Calculated properties

O3 adsorbed on an α-cristobalite SiO2(101) slab carrying 4.9 Si-CH3 per nm², coverage 0.61 per nm², reacted: CH3O3 (with CH3 from the surface, on Si)
functional: HSE06-D3//r²SCAN+rVV10
remark: not checked against measurements; other products may be lower
ΔE_ads, reactive, from the gas phase (exothermic < 0): -2.91 eV

trinickel aluminide in Pm-3m, F at a vacancy trap on the Al sublattice, 1 Al and 2 Ni neighbouring F, after migration of one Ni from its own sublattice to that of Al
functional: PBEsol on rescaled r²SCAN geometries
remark: not checked against measurements; run without spin, though r2SCAN would give the crystal moments
ZPE-uncorrected E_bind(F_i–vacancy) with attraction taken as positive: 2.74 eV
E_b(F–vacancy) for interstitial F (positive = bound, incl. r²SCAN ZPE): 2.78 eV

H⁻ formation from gaseous C2HF3 by electron-induced ion-pair dissociation, leaving C2F3⁺, parent molecule: trifluoroethylene
functional: ωB97M-V//ωB97X-D3(BJ)
remark: not checked against measurements; a ground state's spin is unsure
thermochemical reaction threshold ΔE(0 K): 14.15 eV

pristine Ru(0001), tricarbonyl(trimethylenemethane)ruthenium adsorbed on a full inhibitor layer of acetylacetone (enol) (bound by Hacac → C5H7O2* + ½ H2; 2.5 per nm²), less one molecule per cell,, 1.57 nm² supercell
functional: r²SCAN+rVV10
remark: it binds more strongly between the inhibitors
shortest distance from the molecule's H to the surface's Ru: 2.66 Å
precursor Ru height relative to the top of the undisturbed layer (highest heavy atom): 2.5 Å
net charge of the adsorbed molecule by Bader charge analysis: -0.03 e

neutral V atom interacting with a neutral Mn atom in vacuum, head-on impact, CM-frame energies, lowest electronic state obtained
functional: scalar-relativistic Hartree-Fock
remark: not checked against measurements
r_min(E = 10 eV): 1.498 Å
r_min(E = 30 eV): 1.157 Å
r_min(E = 100 eV): 0.888 Å
r_min(E = 300 eV): 0.690 Å
r_min(E = 1000 eV): 0.508 Å
r_min(E = 3000 eV): 0.3417 Å

bare monoclinic HfO2(-111), ordered monolayer of the phosphonic acid C10H6F17O3P (R-PO(OH)2 → RPO3H* + H*, R = 1H,1H,2H,2H-perfluorodecyl, H* on a surface anion), 3.44 molecules per nm², 3 per cell
functional: optB88-vdW on rev-vdW-DF2 geometries
remark: this kind of calculation missed its lab check; such changes were mostly too negative
WF shift vs. uncoated substrate (flat-band vacuum-level step): 0.46 eV

Ni(111) with an adatom, reaction Ni* + 2 PF3(g) → Ni(PF3)2(g) at the added Ni atom (originally bonded to 3 Ni), 1.30 nm² surface cell
functional: r²SCAN+rVV10
remark: not checked against measurements
overall reaction energy, normalised to the number of atoms removed: -0.21 eV

pristine Mo(110), trimethylgallium adsorbed on a full inhibitor layer of aniline (bound by aniline → C6H6N* + ½ H2; 2.6 per nm²), less one molecule per cell,, 1.54 nm² supercell
functional: r²SCAN+rVV10
remark: not checked against measurements
molecular adsorption energy (negative if bound): -1.98 eV

HfZrO4 in Pc, Pt on Hf's site, net spin 1 μB at charge +1 and 0 μB at charge 0
functional: HSE06 hybrid DFT
remark: such values missed their lab check
PL band width W(0 K) for electron capture by the +1 state: 0.51 eV

monoclinic (P21/c) HfO2 with Al on 12.5% of the cation sites and compensating vacancies on 3.12% of the O sites, with the dopants filling adjacent cation planes in turn, normal to the polar phase's a axis, no applied stress or strain, modeled with a Hf28Al4O62 cell
functional: HSE06 hybrid DFT
one third of the trace of the static dielectric tensor at fixed strain: 17.3
smallest principal component of the clamped static dielectric tensor: 14.3
middle eigenvalue of the static dielectric tensor at fixed strain: 17.5
largest principal low-frequency dielectric constant, clamped (fixed strain): 20.0

dizinc stannate in P4_122, Cl incorporated on the O sublattice, Wyckoff site 8d, coordinated by 3 Zn and 1 Sn at an average distance of 2.04 Å
functional: r²SCAN with HSE06 band edges
remark: a further charge may be stable; this method missed its lab check
q_max (stable charge states): 1 e
minimum stable charge state: 0.00 e

NbSn2 in Fddd, r2SCAN-optimized geometry with lattice parameters a < b < c
functional: r²SCAN with spin–orbit coupling + Boltzmann transport with a constant mean free path
remark: the same calculation in r2SCAN missed its lab check; a component's sign depends on the scattering that is assumed
ordinary R_H at 295 K (H ∥ a, low-field limit, negative if electron-like): -2.03 ×10⁻¹⁰ m³/C
295 K ordinary Hall coeff. (low field, B along b, − for electrons, + for holes): 4.09 ×10⁻¹⁰ m³/C
ordinary weak-field Hall coefficient at 295 K with the field along the c axis (negative for electron-like carriers): -0.191 ×10⁻¹⁰ m³/C
ordinary ⟨R_H⟩ (295 K, B → 0, orientation average): 0.622 ×10⁻¹⁰ m³/C

germanium, complex of a substitutional C dopant and a substitutional P dopant, at the measured lattice, charge -1, atom: Ge with 1 C at 1.94 Å and 3 Ge at 2.45 to 2.51 Å, 1.9 Å from the defect
functional: r2SCAN meta-GGA
ground-state Bader charge of Ge: 0.46 e
Bader charge difference Δq of Ge (defective minus pristine crystal): 0.46 e

*NH3 + *F → *NH2 + *HF on the mixed Al/Ir-terminated IrAl(110) surface
functional: optB88-vdW//rev-vdW-DF2
remark: the same calculation in rev-vdW-DF2 missed its lab check; a lower minimum lies just before the saddle
transition-state energy relative to the separately adsorbed reactants: 1.14 eV

amorphous form of InGaZnO4, O atom (neighbours Ga at 1.82 Å (which has 5 O), In at 2.03 Å (6 O), Zn at 2.25 Å (5 O)), defect-free, melt-quenched sample 5, broadened by 1 eV, energy scale aligned to the experimental peak of ZnO
functional: LAK with a full core hole on r²SCAN geometries
remark: not checked against measurements; a learned potential made the glass
X-ray absorption cross-section σ at O K-edge peak 1 of 2: 1.09 Mb
O K-edge absorption cross section at the 2nd of 2 peaks: 0.69 Mb

3-layer stack of GaSe in AbbA BccB AbbA stacking, site order: bottom to top, uppercase = anion
functional: DFT-LDA
remark: not checked against measurements
avg. ESP at layer 2 atoms minus avg. ESP at layer 1 atoms (bottom-up numbering): -23.9 mV
avg. ESP at layer 3 atoms minus avg. ESP at layer 2 atoms (bottom-up numbering): 23.9 mV